Simulation summary

DFT (r2SCAN) run on •N≡Ga3 dangling bond with an added F, near the interface of Al₂O₃ on GaN(0001), distance from interface 2 1.2 Å, within GaN, (0001̄) N-face in contact with Al₂O₃ (remark: one site in one model; the site was built around H, so may be tight; a lower structure may be missing; not checked against measurements) finished: fluorine binding energy relative to the interstitial 5.1 Å inside GaN, with the Fermi level at the valence band maximum of GaN (positive if bound) = 2.80 eV